A Be_{Al} center (site 1 of 7) in Al7P2As5 (space group R3m, #160) (substitution level 1/21) was studied in DFT (PBE), where its ΔE_sub equals 1.53 eV.
Within DFT (PBEsol), Ga substituting for Al (next to 9 Al and 5 Ru) in Ru2Al3 (space group I4/mmm) (1 in 27) is found to have a ΔE_sub of 0.48 eV.
Within PET-MAD-S 1.6 (machine-learned potential), a Cd_{Ga} center in In2GaSbAs2 (space group P3m1, #156) (substitution level 1/4) is found to have a ΔE_sub of 0.78 eV.
A Se_{Sb} center in ordered AlAs0.5Sb0.5 (space group P-4m2, #115) (substitution level 1/8) was studied in PET-OMat-S (machine-learned potential), where its ΔE_sub equals -0.88 eV.
A Ni_{Fe} center in La2FeAlO6 (space group R-3, #148) (substitution level 1/4) was studied in PW91 (remark: doubtful: it includes the strain energy of another functional's geometry), where its ΔE_sub equals 0.67 eV.
Within DFT-LDA, a Mo_{Ti} center in TiTaSi4 (space group C2, #5) (substitution level 1/5) (remark: doubtful: it includes the strain energy of another functional's geometry) is found to have a ΔE_sub of 1.46 eV.
Within PET-MAD-S 1.6 (machine-learned potential), Ge substituting for Al in YAl2 (space group Fd-3m) (1 in 16) is found to have a ΔE_sub of -0.01 eV.
A N_{C} center in TiCrC2 (space group R-3m, #166) (substitution level 1/14) was studied in SevenNet-l3i5 (machine-learned potential), where its ΔE_sub equals -1.55 eV.
Within DFT (PBEsol), Sb substituting for Sn (next to 3 Ge and 1 Si) in Sn2SiGe3 (space group P3m1) (1 in 8) is found to have a ΔE_sub of 0.53 eV.
A Ti_{Sn} center in ordered Sn0.5Si0.5O2 (space group P-421m, #113) (substitution level 1/4) was studied in MACE-MPA-0 (machine-learned potential), where its ΔE_sub equals -4.18 eV.
Within PBE+D3(BJ), a Cl_{Se} center in ordered InSe0.5S0.5 (space group R3m, #160) (substitution level 1/7) (remark: doubtful) is found to have a ΔE_sub of 0.20 eV.
A Ga_{Si} center in ordered PdSi0.5Ge0.5 (space group Pmc21, #26) (substitution level 1/8) was studied in r2SCAN meta-GGA (remark: doubtful: it includes the strain energy of another functional's geometry), where its ΔE_sub equals -0.53 eV.
Within DFT (PBE), As substituting for Sn in NbSnS2 (space group P63/mmc) (1 in 8) is found to have a ΔE_sub of 0.62 eV.
A N_{C} center (next to 1 Hf and 3 Mo) in Hf2MoSiC4 (space group P3m1, #156) (substitution level 1/16) was studied in DFT (PBEsol), where its ΔE_sub equals -1.83 eV.
Within DFT (PBEsol), an In_{Si} center in Mg2HfSiAs4 (space group I-4, #82) (substitution level 1/4) is found to have a ΔE_sub of 0.79 eV.
Within DFT (PBE), a vanadium dopant on a tungsten site in C15 ZrW2 (substitution level 1/16) is found to have a ΔE_sub of 0.09 eV.
A Ge_{Sn} center in zinc-blende Sn0.5Si0.5 (substitution level 1/16) was studied in PBE+D3 (remark: doubtful: it includes the strain energy of another functional's geometry), where its ΔE_sub equals -0.13 eV.
Within MACE-MPA-0 (machine-learned potential), an Al_{Ge} center in GeSi5 (space group P-3m1, #164) (substitution level 1/8) is found to have a ΔE_sub of 0.49 eV.
Within DFT (PBE), Cr substituting for V in VFeCoGe (space group F-43m) (1 in 8) is found to have a ΔE_sub of 0.67 eV.
Within r2SCAN meta-GGA, a Sb_{Ge} center (next to 1 Ge, 1 Si and 2 Sn) in Si6Ge3CSn2 (space group P1, #1) (substitution level 1/12) (remark: doubtful: it includes the strain energy of another functional's geometry) is found to have a ΔE_sub of 0.76 eV.
An Al_{Si} center in La3Si2 (space group P4/mbm, #127) (substitution level 1/12) was studied in DFT (PBEsol), where its ΔE_sub equals 1.01 eV.
An As_{Ge} center in ordered TiPtGe0.5Si0.5 (space group P-4m2, #115) (substitution level 1/4) was studied in vdW-DF (remark: doubtful: it includes the strain energy of another functional's geometry), where its ΔE_sub equals 0.82 eV.
A Br_{S} center in a sheet of WS2 (substitution level 1/24) was studied in DFT-LDA (remark: doubtful: it includes the strain energy of another functional's geometry), where its ΔE_sub equals 1.94 eV.
Within SevenNet-l3i5 (machine-learned potential), a Mn_{Cu} center in RhCuAl4 (space group I422, #97) (substitution level 1/4) is found to have a ΔE_sub of 0.20 eV.